Simulation summary

Q: What does sX-LDA give for BaSrW2O8 (space group I-4)?
A: The energy of mixing from BaWO4 and SrWO4 in the I41/a structure is 9.811 meV/atom.